Computed values

r2SCAN meta-GGA gives LuTiSbO6 [P312] a lattice thermal conductivity κa at 300 K from r2SCAN BTE calculations of 9.09 W/m·K, a lattice thermal cond. κ_latt ∥ b (T = 300 K, r2SCAN, Boltzmann eq.) of 9.09 W/m·K, a c-axis lattice thermal conductivity at 300 K from the Boltzmann transport equation with r2SCAN of 8.05 W/m·K, a phonon mean free path at which the normalized cumulative κL reaches 0.5 (BTE with r2SCAN, T = 300 K) of 56.0 nm, a κL (avg., isotopically pure, 300 K, r2SCAN-BTE) of 8.77 W/m·K and a four-phonon contribution to the total scattering rate of heat-carrying phonons at 300 K (BTE, r2SCAN) of 4.0 %.
r2SCAN meta-GGA gives alpha-B2O3 a lattice thermal conductivity κa at 300 K from r2SCAN BTE calculations of 11.12 W/m·K, a lattice thermal cond. κ_latt ∥ b (T = 300 K, r2SCAN, Boltzmann eq.) of 11.12 W/m·K, a c-axis lattice thermal conductivity at 300 K from the Boltzmann transport equation with r2SCAN of 5.11 W/m·K, a phonon mean free path at which the normalized cumulative κL reaches 0.5 (BTE with r2SCAN, T = 300 K) of 14.0 nm, a κL (avg., isotopically pure, 300 K, r2SCAN-BTE) of 9.45 W/m·K and a four-phonon contribution to the total scattering rate of heat-carrying phonons at 300 K (BTE, r2SCAN) of 13.2 %. In experiments on B2O3 (amorphous), the thermal conductivity is 0.52 W/(m K) (298 K, hot-wire).
r2SCAN meta-GGA gives CaHfO3 [Cmcm] a lattice thermal conductivity κa at 300 K from r2SCAN BTE calculations of 13.77 W/m·K, a lattice thermal cond. κ_latt ∥ b (T = 300 K, r2SCAN, Boltzmann eq.) of 4.45 W/m·K, a c-axis lattice thermal conductivity at 300 K from the Boltzmann transport equation with r2SCAN of 7.49 W/m·K, a phonon mean free path at which the normalized cumulative κL reaches 0.5 (BTE with r2SCAN, T = 300 K) of 19.2 nm, a κL (avg., isotopically pure, 300 K, r2SCAN-BTE) of 8.61 W/m·K and a four-phonon contribution to the total scattering rate of heat-carrying phonons at 300 K (BTE, r2SCAN) of 10.0 %.
r2SCAN meta-GGA gives Ba3O9Ta2Zn [P-3m1] a lattice thermal conductivity κa at 300 K from r2SCAN BTE calculations of 5.03 W/m·K, a lattice thermal cond. κ_latt ∥ b (T = 300 K, r2SCAN, Boltzmann eq.) of 5.03 W/m·K, a c-axis lattice thermal conductivity at 300 K from the Boltzmann transport equation with r2SCAN of 4.16 W/m·K, a phonon mean free path at which the normalized cumulative κL reaches 0.5 (BTE with r2SCAN, T = 300 K) of 10.2 nm, a κL (avg., isotopically pure, 300 K, r2SCAN-BTE) of 4.77 W/m·K and a four-phonon contribution to the total scattering rate of heat-carrying phonons at 300 K (BTE, r2SCAN) of 8.4 %. In experiments on it, the thermal conductivity is 3.9 W/(m K) (complex perovskite, ceramic).
r2SCAN meta-GGA predicts that chalcopyrite As2CdSi [I-42d] has a lattice thermal conductivity κa at 300 K from r2SCAN BTE calculations of 7.91 W/m·K, a lattice thermal cond. κ_latt ∥ b (T = 300 K, r2SCAN, Boltzmann eq.) of 7.91 W/m·K, a c-axis lattice thermal conductivity at 300 K from the Boltzmann transport equation with r2SCAN of 7.12 W/m·K, a phonon mean free path at which the normalized cumulative κL reaches 0.5 (BTE with r2SCAN, T = 300 K) of 243.4 nm, a κL (avg., isotopically pure, 300 K, r2SCAN-BTE) of 7.76 W/m·K and a four-phonon contribution to the total scattering rate of heat-carrying phonons at 300 K (BTE, r2SCAN) of 13.8 %.
r²SCAN+rVV10 gives YTeBr [Pmmn] a lattice thermal conductivity κa at 300 K from r2SCAN BTE calculations of 6.00 W/m·K, a lattice thermal cond. κ_latt ∥ b (T = 300 K, r2SCAN, Boltzmann eq.) of 5.42 W/m·K, a c-axis lattice thermal conductivity at 300 K from the Boltzmann transport equation with r2SCAN of 0.89 W/m·K, a phonon mean free path at which the normalized cumulative κL reaches 0.5 (BTE with r2SCAN, T = 300 K) of 24.0 nm, a κL (avg., isotopically pure, 300 K, r2SCAN-BTE) of 4.13 W/m·K and a four-phonon contribution to the total scattering rate of heat-carrying phonons at 300 K (BTE, r2SCAN) of 19.0 %.
r2SCAN meta-GGA gives Al2Ge2O7 [C2/c] a lattice thermal conductivity κa at 300 K from r2SCAN BTE calculations of 12.02 W/m·K, a lattice thermal cond. κ_latt ∥ b (T = 300 K, r2SCAN, Boltzmann eq.) of 12.14 W/m·K, a c-axis lattice thermal conductivity at 300 K from the Boltzmann transport equation with r2SCAN of 11.82 W/m·K, a phonon mean free path at which the normalized cumulative κL reaches 0.5 (BTE with r2SCAN, T = 300 K) of 118.1 nm, a κL (avg., isotopically pure, 300 K, r2SCAN-BTE) of 12.22 W/m·K and a four-phonon contribution to the total scattering rate of heat-carrying phonons at 300 K (BTE, r2SCAN) of 10.3 %.
r2SCAN meta-GGA predicts that GdKS4 [P4/nbm] (remark: without scattering by spins) has a lattice thermal conductivity κa at 300 K from r2SCAN BTE calculations of 4.36 W/m·K, a lattice thermal cond. κ_latt ∥ b (T = 300 K, r2SCAN, Boltzmann eq.) of 4.36 W/m·K, a c-axis lattice thermal conductivity at 300 K from the Boltzmann transport equation with r2SCAN of 1.61 W/m·K, a κL (avg., isotopically pure, 300 K, r2SCAN-BTE) of 3.47 W/m·K and a κL along the highest-κ direction at 300 K (r2SCAN, BTE) of 4.36 W/m·K.
r2SCAN meta-GGA predicts that O2Zr [Pca2_1] has a lattice thermal conductivity κa at 300 K from r2SCAN BTE calculations of 8.21 W/m·K, a lattice thermal cond. κ_latt ∥ b (T = 300 K, r2SCAN, Boltzmann eq.) of 7.78 W/m·K, a c-axis lattice thermal conductivity at 300 K from the Boltzmann transport equation with r2SCAN of 9.73 W/m·K, a phonon mean free path at which the normalized cumulative κL reaches 0.5 (BTE with r2SCAN, T = 300 K) of 31.1 nm, a κL (avg., isotopically pure, 300 K, r2SCAN-BTE) of 8.66 W/m·K and a four-phonon contribution to the total scattering rate of heat-carrying phonons at 300 K (BTE, r2SCAN) of 3.0 %. Measurements on O2Zr (phase not stated) find a thermal conductivity of 2 W/(m K) (273 to 1473 K) and a thermal conductivity of 0.0195 W/(cm K), or 1.95 W/(m K) (ceramic, 298 K).
r²SCAN+rVV10 gives AgGaSe3Zn [Cm] a lattice thermal conductivity κa at 300 K from r2SCAN BTE calculations of 1.66 W/m·K, a lattice thermal cond. κ_latt ∥ b (T = 300 K, r2SCAN, Boltzmann eq.) of 2.36 W/m·K, a c-axis lattice thermal conductivity at 300 K from the Boltzmann transport equation with r2SCAN of 1.60 W/m·K, a phonon mean free path at which the normalized cumulative κL reaches 0.5 (BTE with r2SCAN, T = 300 K) of 21.7 nm, a κL (avg., isotopically pure, 300 K, r2SCAN-BTE) of 1.90 W/m·K and a four-phonon contribution to the total scattering rate of heat-carrying phonons at 300 K (BTE, r2SCAN) of 29.4 %.
r²SCAN+rVV10 gives CuHg2GaSe4 [I-42m] (remark: without scattering by electrons) a lattice thermal conductivity κa at 300 K from r2SCAN BTE calculations of 1.14 W/m·K, a lattice thermal cond. κ_latt ∥ b (T = 300 K, r2SCAN, Boltzmann eq.) of 1.14 W/m·K, a c-axis lattice thermal conductivity at 300 K from the Boltzmann transport equation with r2SCAN of 0.61 W/m·K, a κL (avg., isotopically pure, 300 K, r2SCAN-BTE) of 0.97 W/m·K and a κL along the highest-κ direction at 300 K (r2SCAN, BTE) of 1.14 W/m·K.
r2SCAN meta-GGA predicts that Cd4S5Zn [R3m] has a lattice thermal conductivity κa at 300 K from r2SCAN BTE calculations of 7.83 W/m·K, a lattice thermal cond. κ_latt ∥ b (T = 300 K, r2SCAN, Boltzmann eq.) of 7.83 W/m·K, a c-axis lattice thermal conductivity at 300 K from the Boltzmann transport equation with r2SCAN of 6.96 W/m·K, a phonon mean free path at which the normalized cumulative κL reaches 0.5 (BTE with r2SCAN, T = 300 K) of 107.0 nm, a κL (avg., isotopically pure, 300 K, r2SCAN-BTE) of 7.79 W/m·K and a four-phonon contribution to the total scattering rate of heat-carrying phonons at 300 K (r2SCAN) of 27.5 %.